DFT results

We ran PBE+U on CdZn3Cr4O12 (Im-3) and found that its formation energy from the elements is -1.78 eV per atom.
When C3Si3N8 (P-6) is calculated with PET-OMAD-S+D3(BJ) (machine-learned potential), the formation energy from the elements is -0.33 eV per atom.
We ran GGA-PBEsol on Co8SiN (P-42m) and found that its formation energy from the elements is 0.28 eV per atom.
We ran MACE-MPA-0 (machine-learned potential) on PbSc2ZrO6 (P2_1/c) and found that its formation energy from the elements is -2.94 eV per atom.
We ran PET-OMAD-S+D3(BJ) (machine-learned potential) on ordered SnS1.75Se0.25 (R3m) and found that its formation energy from the elements is -0.56 eV per atom.
We ran LAK on HfZr2SnO8 (Amm2) (remark: doubtful: it includes the strain energy of another functional's geometry) and found that its formation energy from the elements is -3.32 eV per atom.
We ran r2SCAN meta-GGA on V3PdCd8 (P4/mmm) (remark: not the ground state; doubtful: it includes the strain energy of another functional's geometry) and found that its formation energy from the elements is 0.10 eV per atom.
When NbTi (Pm-3m) is calculated with PET-OMat-S (machine-learned potential), the formation energy from the elements is 0.07 eV per atom.
We ran PET-OMat-S+D3(BJ) (machine-learned potential) on In4GaP3Sb2 (Cm) and found that its formation energy from the elements is -0.11 eV per atom.
We ran GGA-PBEsol on Nb2CSi (R-3m) and found that its formation energy from the elements is -0.49 eV per atom.
When La2NiAlO6 (C2/m) is calculated with GGA-PBE, the formation energy from the elements is -2.65 eV per atom.
We ran PBE+U on Li4Ni3O3F4 (I4/mmm) and found that its formation energy from the elements is -2.33 eV per atom.
We ran PET-OMat-S (machine-learned potential) on Ag3Cu3Sb2 (Pmm2) and found that its formation energy from the elements is 0.10 eV per atom.
We ran PBE+D3(BJ) on ZrPtS4 (P3m1) and found that its formation energy from the elements is -1.04 eV per atom.
When TiSiO4 (P6_3mc) is calculated with GGA-PBEsol, the formation energy from the elements is -2.96 eV per atom.
When Ni6GeSi2 (P-62m) is calculated with DFT-LDA, the formation energy from the elements is -0.53 eV per atom.